Simulation summary

Cu2In2Mo9Se11 (C2/c); HSE06; net moment 0.00 μB/atom
Cs₂CaCdF₆ (Fm3̄m, No. 225); HSE06; calculated least direct gap 7.89 eV
SrZrTe₃ (Pnma, No. 62); r2SCAN+rVV10; density 5.85 g/cm³; energy above competing phases 57 meV/atom; cohesive energy 4.48 eV/atom; states at Fermi level 0.05 per eV per atom
Hf₂MnCo₅B₂ (P4/mbm, No. 127); r2SCAN; density 10.69 g/cm³; energy above competing phases -2 meV/atom; cohesive energy 5.68 eV/atom; states at Fermi level 0.27 per eV per atom
TlF-I (P4/nmm); rev-vdW-DF2; energy of formation -1.78 eV/atom; vs experimental value: TlF (orthorhombic, Pbcm): formation enthalpy = -327 kJ/mol (298 K)
ScSbS₃(100) (Pna2₁, No. 33); r2SCAN; surface energy 0.43 J/m2
Cd₄Te₃Se(010) (Pmm2, No. 25); r2SCAN+rVV10; surface energy 0.38 J/m2
GaSCl (P2₁3, No. 198); a fit to the RPA's screening (on r2SCAN's bands); inverse range of the screening 1.22 Å⁻¹